Relaxed structures from a DFT study of interstitial P in Zn4SeS3 (P-43m)

They can include metastable forms and reference structures, such as a clean host or a free molecule. Learned potentials proposed many of the starting structures, and made any amorphous part.

A periodic cell (PS18Se6Zn24, charge -1), relaxed in r2SCAN with forces of up to 0.11 eV/Å left:
49
Lattice="-5.4591 -5.4591 5.4591 -5.4591 5.4591 5.4591 -5.4591 0 -10.9182" pbc="T T T"
S -8.007 -1.263 -7.552
Zn -6.763 1.596 -6.966
Se -5.491 0.024 -5.516
S -8.115 2.782 -5.489
S -8.215 -2.989 -5.227
Zn -6.878 -1.436 -4.142
Zn -9.38 1.369 -4.13
Zn -9.598 -4.222 -3.91
S -10.764 -2.556 -2.77
S -8.087 0.019 -2.767
S -10.761 2.656 -2.829
S -5.474 -2.725 -2.746
S -2.817 -0.013 -2.748
Zn -14.874 -1.401 -1.5
Zn -12.316 1.512 -1.454
Zn -6.866 -4.045 -1.409
Zn -4.102 -1.405 -1.401
Zn -9.428 -1.29 -1.399
Zn -6.834 1.443 -1.424
Zn -9.552 4.003 -1.381
S -8.202 -2.724 -0.015
Se -10.91 0.046 -0.036
Se -5.508 -0.004 -0.016
S -8.175 2.728 0.009
Zn -9.57 -4.064 1.357
Zn -6.892 -1.406 1.397
Zn -12.305 -1.342 1.386
Zn -9.536 1.422 1.381
Zn -4.162 1.46 1.36
Zn -6.893 4.116 1.387
P -2.347 0.498 2.26
S -5.634 -2.855 2.709
S -10.905 -2.686 2.707
S -8.199 0.028 2.686
S -5.502 2.8 2.699
S -13.638 -0.071 2.818
Zn -9.519 -1.343 4.03
Zn -6.871 1.423 3.993
Zn -6.967 -4.151 4.107
Zn -4.422 -1.793 4.363
S -8.198 -2.647 5.398
Se -5.455 0.061 5.413
S -8.197 2.725 5.398
Se -10.919 0.032 5.456
Zn -6.761 4.024 6.713
Zn -6.829 -1.36 6.814
Zn -9.508 1.457 6.869
S -8.135 0.05 8.129
Se -10.802 -0.034 10.784

A periodic cell (PS18Se6Zn24, charge -1), relaxed in r2SCAN with forces of up to 0.11 eV/Å left:
49
Lattice="-5.4591 -5.4591 5.4591 -5.4591 5.4591 5.4591 -5.4591 0 -10.9182" pbc="T T T"
Zn -7.009 1.185 -6.972
S -8.135 -2.78 -5.478
Se -5.468 -0.024 -5.514
S -8.237 2.62 -5.49
Se -10.942 -0.064 -5.419
Zn -9.463 -4.118 -4.101
Zn -6.829 -1.414 -4.084
Zn -9.537 1.356 -4.036
P -11.316 -3.205 -3.177
S -2.749 -0.04 -2.783
S -8.051 0.084 -2.745
S -10.909 2.707 -2.732
S -5.449 -2.632 -2.639
S -11.082 -1.728 -1.733
Zn -6.845 -4.08 -1.45
Zn -12.241 1.288 -1.424
Zn -6.764 1.489 -1.434
Zn -9.499 4.07 -1.443
Zn -4.031 -1.348 -1.34
Zn -9.129 -1.049 -1.062
Se -5.486 0.015 0.003
S -8.125 2.779 -0.026
S -8.067 -2.757 0.063
Se -10.815 0.298 0.278
Zn -12.277 -1.425 1.2
Zn -9.528 -4.076 1.327
Zn -4.048 1.361 1.386
Zn -6.808 4.074 1.381
Zn -6.794 -1.409 1.458
Zn -9.379 1.623 1.569
S -10.904 -2.703 2.604
S -2.914 -0.222 2.686
S -13.592 -0.055 2.675
S -8.123 0.037 2.74
S -5.445 2.698 2.689
S -5.5 -2.818 2.761
Zn -9.573 -1.352 3.925
Zn -4.017 3.998 4.009
Zn -6.904 -4.151 4.062
Zn -4.137 -1.537 4.134
Zn -6.788 1.392 4.094
S -8.373 -2.796 5.258
Se -10.898 0.009 5.422
S -8.181 2.704 5.441
Se -5.455 5.352 5.387
Zn -7.018 -1.532 6.689
Zn -9.521 1.399 6.858
Zn -6.855 4.027 6.852
S -8.214 -0.015 8.127

A periodic cell (PS18Se6Zn24, charge -1), relaxed in r2SCAN with forces of up to 0.13 eV/Å left:
49
Lattice="-5.4591 -5.4591 5.4591 -5.4591 5.4591 5.4591 -5.4591 0 -10.9182" pbc="T T T"
Zn -6.872 1.304 -6.873
S -8.18 -2.919 -5.617
S -8.143 2.809 -5.631
Se -10.879 -0.054 -5.494
Se -5.477 -0.081 -5.475
Zn -9.697 1.697 -4.36
Zn -6.84 -1.65 -4.23
Zn -9.475 -4.141 -4.102
Zn -12.258 -1.463 -4.076
Zn -4.099 1.22 -3.965
S -10.955 -2.9 -2.79
S -11.069 2.877 -2.821
S -2.744 -0.071 -2.615
S -8.598 1.057 -2.544
P -7.687 -0.815 -2.359
Zn -12.201 1.304 -1.521
Zn -9.474 -1.776 -1.397
Zn -4.178 -1.497 -1.437
Zn -9.514 4.008 -1.427
Zn -6.754 1.63 -1.303
Se -10.826 -0.13 -0.112
Se -5.423 0.024 0.021
S -8.172 2.83 0.139
S -8.161 -3.018 0.151
Zn -6.845 -1.482 1.304
Zn -12.262 -1.424 1.337
Zn -1.522 -1.325 1.31
Zn -9.428 1.25 1.32
Zn -4.049 1.394 1.404
Zn -6.844 4.103 1.492
S -5.448 -2.788 2.688
S -10.824 -2.7 2.703
S -13.618 -0.08 2.693
S -8.1 -0.084 2.696
S -2.79 -0.019 2.731
S -10.822 2.489 2.671
S -5.441 2.715 2.734
Zn -4.047 -1.494 4.023
Zn -9.44 -1.411 4.047
Zn -12.289 1.308 4.048
Zn -6.836 1.353 4.028
Zn -6.855 -4.068 4.052
S -8.203 2.69 5.401
Se -5.451 5.423 5.396
S -8.155 -2.754 5.457
Se -10.876 -0.076 5.464
Zn -9.498 1.372 6.81
S -8.135 -0.026 8.077
Zn -9.488 -1.352 9.401

A periodic cell (PS18Se6Zn24, charge +2, atomic moments summing to 0.6 μB), relaxed in r2SCAN with forces of up to 0.21 eV/Å left:
49
Lattice="-5.4591 -5.4591 5.4591 -5.4591 5.4591 5.4591 -5.4591 0 -10.9182" pbc="T T T"
Zn -6.858 1.331 -6.865
Se -5.43 0.001 -5.46
S -8.201 2.59 -5.413
S -8.247 -2.462 -5.298
Zn -9.492 -4.075 -4.063
Zn -9.555 1.298 -4.005
Zn -6.795 -1.248 -3.922
S -2.725 -0.019 -2.758
S -10.835 2.854 -2.79
S -10.905 -2.803 -2.722
S -5.456 -2.722 -2.723
S -5.445 2.701 -2.73
S -8.198 0.041 -2.644
Zn -9.457 -1.489 -1.467
Zn -6.821 -4.054 -1.381
Zn -4.037 -1.391 -1.417
Zn -6.83 1.418 -1.353
Zn -9.428 4.155 -1.408
P -13.311 0.063 -0.956
Zn -11.996 2.151 -1.045
Se -10.97 -0.032 -0.133
S -8.181 -2.744 0
Se -5.452 -0.031 -0.022
S -8.198 2.743 -0.019
Zn -4.061 1.365 1.348
Zn -9.5 -4.068 1.397
Zn -6.847 -1.402 1.375
Zn -1.44 -1.363 1.365
Zn -9.483 1.495 1.438
Zn -6.869 4.058 1.397
Zn -12.335 -1.501 1.458
S -5.451 -2.715 2.74
S -13.577 0.029 2.69
S -8.254 -0.039 2.663
S -2.737 0.005 2.701
S -5.537 2.616 2.675
Zn -6.873 -4.08 3.985
Zn -9.53 -1.416 4.049
Zn -4.102 -1.315 4.023
Zn -6.951 1.333 4.025
Zn -4.314 3.716 4.209
Se -5.462 -5.449 5.419
S -8.201 -2.79 5.394
S -8.175 2.731 5.44
Se -10.903 -0.023 5.471
Se -5.515 0.009 5.456
Zn -6.732 -1.625 6.711
Zn -9.597 1.51 6.778
S -8.235 -0.236 7.977

A periodic cell (PS18Se6Zn24, charge +2, atomic moments summing to 0.6 μB), relaxed in r2SCAN with forces of up to 0.13 eV/Å left:
49
Lattice="-5.4591 -5.4591 5.4591 -5.4591 5.4591 5.4591 -5.4591 0 -10.9182" pbc="T T T"
Zn -6.866 1.314 -6.857
S -8.183 2.673 -5.482
S -8.237 -2.637 -5.38
Se -5.457 -0.016 -5.434
Zn -11.978 -1.906 -4.371
Zn -9.402 -4.225 -4.096
Zn -9.509 1.386 -4.058
Zn -6.858 -1.331 -3.978
S -2.757 -0.045 -2.752
S -10.791 2.92 -2.787
S -10.793 -2.942 -2.72
S -8.234 0.015 -2.694
S -5.454 2.712 -2.737
P -12.06 -0.065 -2.554
Zn -6.811 -4.06 -1.379
Zn -9.445 -1.489 -1.414
Zn -4.076 -1.408 -1.408
Zn -6.856 1.404 -1.4
Zn -9.411 4.165 -1.352
Zn -12.003 2.003 -1.114
Se -10.999 -0.043 -0.083
S -8.18 -2.767 0.007
Se -5.488 -0.028 -0.026
Se -0.031 0.004 -0.015
S -8.185 2.722 -0.011
Zn -9.515 -4.072 1.407
Zn -12.34 -1.488 1.412
Zn -6.91 -1.373 1.373
Zn -1.446 -1.357 1.374
Zn -4.109 1.344 1.386
Zn -9.499 1.46 1.406
Zn -6.875 4.032 1.417
S -5.543 -2.679 2.749
S -13.533 -0.022 2.73
S -8.277 -0.028 2.694
S -2.764 -0.012 2.723
S -5.528 2.632 2.721
S -10.93 2.721 2.717
Zn -6.906 -4.116 3.991
Zn -4.084 -1.394 4.017
Zn -6.97 1.344 4.031
Zn -9.556 -1.402 4.059
Zn -4.26 3.837 4.186
S -8.237 -2.807 5.421
Se -5.507 -0.004 5.449
Se -10.922 -0.031 5.493
S -8.192 2.728 5.458
Zn -9.686 1.582 6.752
S -8.589 0.094 8.364

A periodic cell (PS18Se6Zn24, charge +1), relaxed in r2SCAN with forces of up to 0.12 eV/Å left:
49
Lattice="-5.4591 -5.4591 5.4591 -5.4591 5.4591 5.4591 -5.4591 0 -10.9182" pbc="T T T"
Zn -6.787 1.337 -7.469
Zn -9.489 -1.438 -6.834
S -8.085 -2.71 -5.485
Se -10.869 5.408 -5.481
Se -6.053 0.58 -5.131
P -7.699 2.19 -4.652
Zn -9.368 -4.121 -4.196
Zn -12.221 -1.357 -4.051
Zn -6.987 -1.39 -3.906
Zn -9.587 1.137 -3.853
S -10.686 -2.742 -2.898
S -5.509 -2.716 -2.708
S -2.762 -0.018 -2.69
S -10.954 2.668 -2.717
S -8.259 -0.138 -2.42
S -5.303 2.717 -2.301
Zn -9.324 3.795 -1.644
Zn -4.094 -1.403 -1.39
Zn -12.317 1.296 -1.352
Zn -6.871 -4.012 -1.305
Zn -9.603 -1.552 -1.195
Zn -6.88 1.345 -1.212
S -13.319 -2.334 -1.01
Se -10.986 -0.091 0.138
Se -5.482 -0.097 0.083
S -8.296 2.736 0.066
S -8.226 -2.808 0.157
Zn -4.066 1.363 1.362
Zn -6.929 4.108 1.371
Zn -6.891 -1.441 1.506
Zn -9.598 1.35 1.464
Zn -9.565 -3.988 1.627
Zn -12.105 -1.436 1.825
S -2.744 -0.159 2.592
S -5.547 2.696 2.592
S -5.463 -2.749 2.799
S -13.65 0.018 2.816
S -8.203 0 2.777
Zn -6.847 1.41 4.022
Zn -6.864 -4.088 4.099
Zn -9.367 -1.32 4.293
Se -5.416 0.019 5.408
S -8.192 2.712 5.383
Se -10.934 0.044 5.514
S -8.088 -2.756 5.574
Zn -6.826 3.955 6.748
Zn -9.543 1.505 6.828
S -8.172 0.112 8.056
Zn -9.735 -1.255 9.188

A periodic cell (PS18Se6Zn24, atomic moments summing to 0.5 μB), relaxed in r2SCAN:
49
Lattice="-5.4591 -5.4591 5.4591 -5.4591 5.4591 5.4591 -5.4591 0 -10.9182" pbc="T T T"
Zn -9.503 -1.499 -6.859
Zn -6.966 1.262 -6.883
S -8.156 -2.925 -5.588
S -8.149 2.793 -5.587
Se -5.468 -0.028 -5.464
Se -10.847 -0.045 -5.431
Zn -6.657 -1.7 -4.264
Zn -9.681 1.725 -4.274
Zn -9.5 -4.16 -4.11
Zn -12.276 -1.476 -4.067
Zn -4.056 1.273 -3.97
S -11.025 -2.964 -2.779
P -8.171 -0.949 -2.768
S -11.049 2.872 -2.773
S -2.719 -0.045 -2.643
S -8.464 1.024 -2.459
Zn -4.081 -1.5 -1.451
Zn -12.223 1.29 -1.515
Zn -9.513 4.052 -1.411
Zn -9.643 -1.839 -1.286
Zn -6.644 1.726 -1.255
Se -10.825 -0.096 -0.081
Se -5.494 -0.047 -0.091
S -8.142 -2.951 0.103
S -8.152 2.863 0.116
Zn -12.27 -1.401 1.345
Zn -1.501 -1.34 1.323
Zn -9.38 1.281 1.319
Zn -4.097 1.355 1.335
Zn -6.836 -1.475 1.356
Zn -6.81 4.115 1.491
S -5.438 -2.783 2.7
S -10.787 -2.647 2.689
S -13.619 -0.063 2.698
S -2.84 -0.054 2.692
S -8.071 -0.044 2.706
S -10.8 2.52 2.68
S -5.432 2.688 2.71
Zn -12.274 1.303 4.041
Zn -6.839 -4.062 4.059
Zn -9.412 -1.368 4.055
Zn -6.795 1.356 4.068
S -8.173 -2.765 5.448
S -8.182 2.684 5.415
Se -5.454 5.405 5.392
Se -10.865 -0.051 5.462
Zn -9.483 1.375 6.828
S -8.142 -0.042 8.098
Zn -9.494 -1.382 9.409

A periodic cell (PS18Se6Zn24, charge -1), relaxed in r2SCAN with forces of up to 0.13 eV/Å left:
49
Lattice="-5.4591 -5.4591 5.4591 -5.4591 5.4591 5.4591 -5.4591 0 -10.9182" pbc="T T T"
Zn -7.058 1.466 -6.785
S -8.161 -2.691 -5.597
Se -5.543 0.024 -5.469
S -8.377 2.758 -5.359
Zn -9.189 -4.407 -4.417
Zn -6.951 -1.377 -4.059
Zn -9.622 1.402 -3.99
S -2.776 -0.014 -2.711
S -8.23 0.066 -2.698
S -5.424 2.67 -2.71
S -10.972 2.77 -2.718
S -5.58 -2.631 -2.634
S -9.67 -3.388 -2.547
P -11.417 -2.272 -2.332
Zn -12.321 1.386 -1.454
Zn -7.095 -3.981 -1.423
Zn -6.914 1.46 -1.373
Zn -9.552 4.12 -1.422
Zn -4.134 -1.343 -1.341
Zn -9.565 -1.223 -1.268
Se -0.096 -0.005 -0.046
Se -5.529 0.054 0.046
S -8.247 2.78 0.038
Se -10.947 0.179 0.148
S -8.209 -2.616 0.17
Zn -12.194 -1.558 1.304
Zn -9.533 -4.087 1.376
Zn -1.451 -1.366 1.444
Zn -4.095 1.447 1.398
Zn -6.883 4.105 1.388
Zn -6.912 -1.298 1.51
Zn -9.593 1.565 1.525
S -13.45 -0.272 2.694
S -2.806 0.025 2.726
S -5.511 2.756 2.716
S -5.529 -2.686 2.756
S -8.27 0.1 2.792
Zn -6.939 -4.017 4.04
Zn -4.115 -1.378 4.043
Zn -4.115 4.078 4.032
Zn -9.616 -1.335 4.064
Zn -6.907 1.469 4.089
S -8.278 -2.69 5.414
Se -5.503 0.045 5.434
Se -11.02 0.088 5.436
S -8.247 2.78 5.492
Zn -6.939 -1.351 6.781
Zn -9.62 1.455 6.858
S -8.302 0.076 8.169

A periodic cell (PS18Se6Zn24, charge -1), relaxed in r2SCAN with forces of up to 0.12 eV/Å left:
49
Lattice="-5.4591 -5.4591 5.4591 -5.4591 5.4591 5.4591 -5.4591 0 -10.9182" pbc="T T T"
Zn -6.846 -1.336 -9.463
S -8.198 -0.008 -8.137
Zn -6.845 1.401 -6.868
S -8.176 -2.727 -5.519
Se -5.464 -0.054 -5.531
S -8.13 2.722 -5.459
Zn -9.482 -4.042 -4.114
Zn -6.901 -1.382 -4.099
Zn -9.499 1.378 -4.098
S -5.508 -2.676 -2.769
S -2.712 -0.056 -2.756
S -13.543 0.005 -2.79
S -8.239 -0.047 -2.757
S -10.888 2.737 -2.794
S -10.887 -2.763 -2.747
S -5.515 2.5 -2.736
Zn -9.487 4.126 -1.555
Zn -12.281 1.415 -1.461
Zn -9.483 -1.459 -1.372
Zn -4.078 -1.391 -1.398
Zn -14.812 -1.302 -1.372
Zn -6.914 1.279 -1.377
S -8.174 -2.995 -0.214
S -8.158 2.859 -0.199
Se -10.905 0.039 -0.082
Se -16.342 -0.017 0.003
Se -5.511 -0.098 0.056
Zn -9.579 1.652 1.232
Zn -9.504 -4.133 1.345
Zn -6.856 -1.751 1.316
Zn -12.152 -1.472 1.383
Zn -6.809 4.037 1.359
Zn -4.131 1.327 1.47
P -8.642 -0.81 2.294
S -13.591 -0.045 2.549
S -7.756 1.069 2.483
S -5.379 -2.874 2.725
S -5.268 2.903 2.757
Zn -12.236 1.245 3.898
Zn -6.854 -4.116 4.04
Zn -4.086 -1.437 4.016
Zn -9.496 -1.637 4.164
Zn -6.636 1.711 4.286
Se -10.844 -0.05 5.404
Se -5.465 -0.033 5.433
S -8.157 -2.903 5.557
S -8.189 2.835 5.555
Zn -6.837 -1.474 6.837
Zn -9.455 1.335 6.816

A periodic cell (PS18Se6Zn24, charge -1), relaxed in r2SCAN with forces of up to 0.16 eV/Å left:
49
Lattice="-5.4591 -5.4591 5.4591 -5.4591 5.4591 5.4591 -5.4591 0 -10.9182" pbc="T T T"
Zn -6.839 -1.348 -9.456
S -8.161 0.024 -8.116
Zn -9.518 -1.326 -6.787
Zn -6.804 1.368 -6.763
Zn -9.383 3.884 -6.62
Se -10.893 5.412 -5.468
S -8.18 -2.67 -5.402
Se -5.396 -0.022 -5.377
Se -10.937 -0.013 -5.339
S -8.105 2.534 -5.205
Zn -9.467 -4.135 -4.118
Zn -6.879 -1.334 -4.002
Zn -12.134 -1.568 -3.893
Zn -9.553 1.325 -3.881
S -5.48 -2.653 -2.691
S -2.674 0.018 -2.73
S -10.721 -2.917 -2.616
S -8.18 -0.019 -2.583
S -10.907 2.771 -2.648
P -13.191 -0.4 -2.22
Zn -7.064 -3.938 -1.545
Zn -4.061 -1.281 -1.407
Zn -9.544 -1.398 -1.292
Zn -6.844 1.434 -1.317
Zn -12.276 1.455 -1.292
Zn -9.463 4.052 -1.331
S -8.194 -2.687 0.083
Se -5.447 0.04 0.077
S -8.155 2.737 0.099
Se -10.858 0.017 0.155
Zn -9.491 -4.04 1.469
Zn -12.23 -1.464 1.5
Zn -6.922 -1.285 1.471
Zn -9.498 1.445 1.514
Zn -4.027 1.443 1.477
Zn -6.715 4.102 1.459
S -13.672 -0.066 2.677
S -5.532 -2.583 2.799
S -10.832 -2.74 2.859
S -8.214 0.045 2.861
S -5.441 2.686 2.857
Zn -6.823 -4.076 4.073
Zn -6.872 1.409 4.18
Zn -9.482 -1.33 4.281
Se -11.212 0.093 5.225
S -8.194 2.885 5.442
S -8.097 -2.789 5.519
Zn -9.876 1.788 6.574
S -9.138 -0.166 7.192

A periodic cell (PS36Se12Zn48, charge -1), relaxed in r2SCAN:
97
Lattice="5.4591 10.9182 5.4591 5.4591 5.4591 -10.9182 -5.4591 10.9182 -5.4591" pbc="T T T"
S 0.004 13.677 -13.66
S 2.73 21.817 -13.616
Zn 1.42 15.034 -12.357
Zn 4.067 17.747 -12.307
Zn 4.047 23.24 -12.328
S 2.726 13.696 -10.957
S 2.861 19.049 -10.77
Se 0.059 16.19 -10.715
Zn 3.666 9.945 -9.928
Zn 1.182 12.572 -9.624
Zn 6.85 12.29 -9.468
Zn 4.069 14.962 -9.508
Zn 1.439 17.734 -9.462
Zn 4.108 20.468 -9.465
Zn -1.509 14.941 -9.418
S 2.463 11.281 -8.288
S 2.75 5.448 -8.154
S 0.058 8.207 -8.202
S 5.472 13.649 -8.172
S 0.03 19.091 -8.168
S 5.457 19.089 -8.186
S 2.71 21.857 -8.204
S -0.106 13.699 -8.093
S 2.768 16.334 -8.123
S 4.158 9.025 -8.014
P 5.805 7.777 -7.788
Zn 1.668 9.449 -6.975
Zn 4.027 12.296 -6.902
Zn 1.421 20.434 -6.854
Zn 6.798 20.495 -6.948
Zn 4.015 23.277 -6.898
Zn -1.368 12.236 -6.815
Zn 1.405 14.957 -6.811
Zn 6.864 14.985 -6.845
Zn 4.088 17.761 -6.821
Zn 4.126 6.65 -6.65
Zn 6.99 9.42 -6.74
S 8.107 19.129 -5.629
S -2.708 8.215 -5.484
Se 0.104 10.842 -5.507
Se 5.46 10.904 -5.482
S -2.714 13.615 -5.476
S 8.192 13.65 -5.452
Se 5.416 21.888 -5.511
Se 0.001 5.467 -5.448
S 2.747 13.647 -5.42
Se 0.005 16.369 -5.424
Se 5.505 16.388 -5.415
S 2.752 19.109 -5.444
S 2.728 8.081 -5.331
Zn -1.345 9.543 -4.097
Zn 4.082 9.484 -4.074
Zn -4.078 12.303 -4.108
Zn 1.396 12.284 -4.066
Zn 6.814 12.316 -4.092
Zn 9.519 15.006 -4.063
Zn 4.106 20.447 -4.062
Zn 1.364 6.845 -3.975
Zn -1.427 14.956 -4.047
Zn 4.067 14.994 -4.049
Zn 1.415 17.775 -4.049
Zn 6.955 17.821 -4.045
S -2.675 10.902 -2.768
S 2.693 5.462 -2.659
S -0.004 8.23 -2.721
S 2.745 10.896 -2.73
S -0.001 13.63 -2.73
S 5.449 13.646 -2.722
S 2.748 16.395 -2.711
S -0.001 19.101 -2.74
S 2.741 21.826 -2.742
Zn -1.418 6.921 -1.45
Zn 1.395 4.005 -1.385
Zn 4.083 6.85 -1.378
Zn 1.43 9.507 -1.385
Zn 4.048 12.308 -1.414
Zn 1.39 14.977 -1.415
Zn 6.842 14.981 -1.412
Zn 4.108 17.807 -1.41
Zn 1.395 20.432 -1.425
Se 0.027 5.536 -0.096
S 2.728 8.155 0.019
Se 0.021 10.893 0.008
Se 5.452 10.904 -0.009
S 2.719 13.642 -0.008
S 8.157 13.653 0.004
Se 0.009 16.395 -0.003
Zn 4.053 9.5 1.385
Zn 1.401 12.309 1.4
Zn 6.855 12.292 1.391
Zn 4.046 14.979 1.375
Zn 1.404 17.828 1.367
S 2.728 10.901 2.71
S 5.458 13.648 2.7
S 2.724 16.414 2.688
Zn 4.053 12.325 4.01
Se 5.441 10.913 5.404

A periodic cell (PS36Se12Zn48, charge +1), relaxed in r2SCAN:
97
Lattice="5.4591 10.9182 5.4591 5.4591 5.4591 -10.9182 -5.4591 10.9182 -5.4591" pbc="T T T"
S 0.021 13.623 -13.634
Zn 4.01 12.341 -12.311
Zn 1.404 14.992 -12.339
Zn 4.068 17.774 -12.306
Zn 4.021 23.245 -12.222
Se 0.032 16.438 -10.973
S 2.749 8.159 -10.906
Se 0.031 10.916 -10.899
Se 5.391 10.995 -10.89
S -2.689 13.624 -10.881
S 2.712 13.676 -10.914
S 2.743 19.122 -10.931
Se 5.459 21.808 -10.914
Zn -1.395 15.096 -9.603
Zn 4.074 9.503 -9.527
Zn 1.425 12.316 -9.507
Zn 6.855 12.343 -9.506
Zn 4.088 14.98 -9.534
Zn 1.415 17.811 -9.535
Zn 4.071 20.422 -9.507
Zn 6.848 23.153 -9.48
S 0.157 13.901 -8.285
S 2.742 5.422 -8.154
S 5.475 8.176 -8.22
S 2.745 10.923 -8.189
S 5.458 13.666 -8.175
S 2.794 16.44 -8.235
S 5.499 19.124 -8.183
S 2.744 21.831 -8.18
S 8.136 11.011 -8.084
Zn 1.476 9.411 -6.978
Zn 4.068 6.877 -6.899
Zn 6.834 9.5 -6.86
Zn 4.085 12.316 -6.852
Zn 4.113 17.785 -6.888
Zn 1.4 20.431 -6.88
Zn 4.078 23.216 -6.853
Zn -1.384 13.345 -6.803
Zn 6.878 14.976 -6.848
Zn 1.535 15.118 -6.835
Zn 6.9 20.425 -6.837
P -2.106 11.276 -6.409
S 2.737 8.179 -5.476
Se 0.01 10.722 -5.518
S 2.728 13.651 -5.473
Se 0.027 16.424 -5.462
Se 5.453 16.354 -5.468
S 2.733 19.066 -5.508
Se -5.443 10.901 -5.449
Se 5.465 10.917 -5.449
S 8.186 13.678 -5.403
S -2.844 14.106 -5.217
Zn 4.2 20.252 -4.186
Zn 1.392 6.864 -4.092
Zn 4.047 9.522 -4.077
Zn -3.972 12.328 -4.122
Zn 1.371 12.371 -4.087
Zn 6.905 17.688 -4.086
Zn -1.428 9.408 -3.998
Zn 6.869 12.31 -4.044
Zn 4.078 14.953 -4.05
Zn 9.542 14.975 -4.017
Zn 1.425 17.783 -4.047
Zn -1.321 15.208 -3.868
S 2.672 21.457 -2.852
S 2.681 10.924 -2.776
S 0.061 2.707 -2.687
S -2.697 5.419 -2.713
S 2.739 5.5 -2.747
S 0.011 8.147 -2.707
S 5.453 8.205 -2.747
S -2.693 10.923 -2.749
S 5.457 13.619 -2.712
S 0.001 13.665 -2.725
S 2.735 16.354 -2.736
S -0.082 19.021 -2.745
S 5.497 18.999 -2.749
Zn 1.309 4.223 -1.416
Zn 4.066 6.894 -1.4
Zn 1.388 9.513 -1.411
Zn 4.048 12.285 -1.407
Zn 6.865 14.93 -1.382
Zn 1.433 14.961 -1.374
Zn 4.063 17.713 -1.39
Zn 1.257 20.215 -1.319
S 2.721 8.195 -0.01
Se 0.022 10.926 -0.006
Se 5.472 10.898 0.015
S 2.756 13.625 0.011
Se 5.476 16.338 0.011
S 2.721 18.998 0.033
Zn 4.038 9.507 1.399
Zn 1.415 12.313 1.412
Zn 6.877 12.308 1.401
Zn 4.091 14.934 1.417
S 2.743 10.915 2.737
Zn 4.076 12.293 4.075

A periodic cell (PS36Se12Zn48, charge +3), relaxed in r2SCAN:
97
Lattice="5.4591 10.9182 5.4591 5.4591 5.4591 -10.9182 -5.4591 10.9182 -5.4591" pbc="T T T"
S 2.727 10.937 -13.612
S -0.02 13.695 -13.594
S 2.701 16.448 -13.528
Zn 3.948 23.18 -12.299
Zn 4.057 12.289 -12.238
Zn 1.382 14.964 -12.214
Zn 4.06 17.865 -12.202
Se 5.472 10.903 -10.885
S 2.748 13.647 -10.891
Se 0.008 16.425 -10.899
S 2.715 19.164 -10.871
Zn 1.447 12.251 -9.556
Zn 4.073 9.481 -9.532
Zn 6.844 12.326 -9.488
Zn -1.399 15.047 -9.533
Zn 4.07 14.998 -9.495
Zn 1.411 17.801 -9.483
Zn 6.841 17.802 -9.517
Zn 4.066 20.48 -9.506
Zn 6.706 23.139 -9.317
S 0.091 13.712 -8.283
S 5.464 8.152 -8.213
S 2.743 10.894 -8.2
S 8.138 10.881 -8.183
S 5.444 13.645 -8.181
S 2.753 16.407 -8.186
S 8.156 16.384 -8.198
S 5.45 19.131 -8.198
S 2.723 21.866 -8.192
S -2.598 10.732 -7.965
Zn 4.071 6.839 -6.889
Zn 1.502 9.421 -6.937
Zn 6.825 9.484 -6.853
Zn 4.074 12.286 -6.872
Zn 1.439 15.025 -6.875
Zn 6.84 14.969 -6.869
Zn 4.075 17.798 -6.861
Zn 9.44 17.799 -6.885
Zn 6.817 20.428 -6.851
Zn 1.433 20.461 -6.861
Zn 4.017 23.235 -6.855
Zn -1.228 12.72 -6.806
P -2.367 10.321 -5.889
S 2.73 2.778 -5.459
S 2.762 8.177 -5.465
Se -0.038 10.816 -5.511
Se 5.451 10.908 -5.467
S 2.706 13.618 -5.489
S 8.157 13.64 -5.454
Se -0.019 16.355 -5.498
Se 5.446 16.363 -5.477
Se 10.819 16.387 -5.454
S 2.728 19.114 -5.454
S 8.174 19.12 -5.471
S -2.746 13.693 -5.443
Se 5.423 21.847 -5.449
Zn 1.434 6.835 -4.13
Zn 4.09 9.511 -4.065
Zn -4.062 12.291 -4.082
Zn 6.821 12.312 -4.063
Zn 4.072 14.948 -4.094
Zn 1.414 17.73 -4.133
Zn 6.913 17.705 -4.124
Zn 4.161 20.311 -4.097
Zn 9.454 14.939 -4.031
Zn -1.4 15.03 -4.037
Zn 1.508 12.477 -3.909
Zn -1.045 9.815 -3.427
S -0.17 18.96 -2.883
S 2.717 16.352 -2.784
S 5.545 19.048 -2.772
S -0.049 2.788 -2.688
S 2.733 5.477 -2.74
S 5.471 8.218 -2.707
S 2.706 10.899 -2.743
S 5.437 13.64 -2.729
S -0.026 13.675 -2.704
S 8.18 16.36 -2.718
S 0.088 8.095 -2.65
Zn 4.136 17.691 -1.561
Zn 0.883 20.31 -1.514
Zn 1.403 4.124 -1.413
Zn 4.071 6.881 -1.417
Zn 4.038 12.316 -1.41
Zn 1.418 15.004 -1.391
Zn 6.813 14.998 -1.42
Zn 1.439 9.509 -1.34
S 2.731 19.16 -0.232
S 2.721 8.155 0
Se 0.005 10.923 0.001
Se 5.451 10.904 0.013
S 2.718 13.65 -0.007
Se 0.02 16.426 -0.011
Se 5.419 16.386 0
Zn 6.573 12.629 1.17
Zn 3.963 9.542 1.36
Zn 3.998 15.002 1.392
